DFT results

- glassy Hf–Sc–La–O (19.5 at.% Hf, 9 at.% Sc, 7.6 at.% La and 63.9 at.% O): r2SCAN+rVV10 (remark: a learned potential made the glass) density 7.54 g/cm³
- glassy SiAsSe (atomic ratio Si:As:Se = 36:28:36): r2SCAN+rVV10 (remark: a learned potential made the glass) density 3.59 g/cm³
- glassy SbTeSe (atomic ratio Sb:Te:Se = 40:27:33): r2SCAN+rVV10 (remark: a learned potential made the glass) density 5.515 g/cm³, Young's modulus 19.730 GPa, mean coordination 2.603, mean bond length 2.757 Å, formation energy -0.106 eV/atom
- amorphous Ge42As20S38: r2SCAN+rVV10 (remark: a learned potential made the glass) density 3.974 g/cm³, Young's modulus 37.565 GPa, mean coordination 3.017, mean bond length 2.376 Å, formation energy -0.101 eV/atom
- glassy In–Sn–Si–O (22.2 at.% In, 8.9 at.% Sn, 5.9 at.% Si and 63 at.% O): r2SCAN+rVV10 (remark: a learned potential made the glass) density 6.10 g/cm³
- glassy Si–Ti–O–N (33.9 at.% Si, 3.3 at.% Ti, 39.6 at.% O and 23.2 at.% N): a learned potential density 2.654 g/cm³, number density 77.238 atoms/nm³, mean coordination of the cations 4.045
- glassy Al–Ta–O (26.4 at.% Al, 9.7 at.% Ta and 63.9 at.% O): r2SCAN+rVV10 (remark: a learned potential made the glass) density 4.98 g/cm³
- amorphous Ti65Al29Si6 oxide: r2SCAN+rVV10 (remark: a learned potential made the glass) density 3.650 g/cm³, Young's modulus 126.711 GPa, mean coordination of the cations 5.246, mean bond length 1.893 Å, formation energy -3.240 eV/atom
- non-crystalline NiB (atomic ratio Ni:B = 78:22): r2SCAN (remark: a learned potential made the glass) density 8.39 g/cm³
- glassy Hf–La–O (19.5 at.% Hf, 16.6 at.% La and 63.9 at.% O): r2SCAN+rVV10 (remark: a learned potential made the glass) density 7.796 g/cm³, Young's modulus 109.434 GPa, mean coordination of the cations 6.533, mean bond length 2.299 Å, formation energy -3.762 eV/atom
- glassy Hf–La–Al–Ba–O (14 at.% Hf, 11.7 at.% La, 9.4 at.% Al, 2.6 at.% Ba and 62.3 at.% O): r2SCAN+rVV10 (remark: a learned potential made the glass) density 6.77 g/cm³
- glassy Ti–Ba–Nb–Ga–O (20 at.% Ti, 8.9 at.% Ba, 5 at.% Nb, 1.8 at.% Ga and 64.2 at.% O): r2SCAN+rVV10 (remark: a learned potential made the glass) density 4.544 g/cm³, Young's modulus 83.586 GPa, mean coordination of the cations 6.220, mean bond length 2.244 Å, formation energy -3.262 eV/atom
- glassy Ta–Ba–O (21.6 at.% Ta, 12.2 at.% Ba and 66.2 at.% O): r2SCAN+rVV10 (remark: a learned potential made the glass) density 6.88 g/cm³
- a-As16Te10Se48S26: r2SCAN+rVV10 (remark: a learned potential made the glass) density 3.962 g/cm³, Young's modulus 12.589 GPa, mean coordination 2.184, mean bond length 2.366 Å, formation energy 0.052 eV/atom
- glassy Ge–La–Nb–Pb–O (10 at.% Ge, 9.3 at.% La, 9.3 at.% Nb, 7.1 at.% Pb and 64.3 at.% O): r2SCAN+rVV10 (remark: a learned potential made the glass) density 5.873 g/cm³, Young's modulus 65.171 GPa, mean coordination of the cations 5.687, mean bond length 2.216 Å, formation energy -2.589 eV/atom
- non-crystalline FeP (atomic ratio Fe:P = 86:14): r2SCAN (remark: a learned potential made the glass; some cells are partly ordered) density 7.26 g/cm³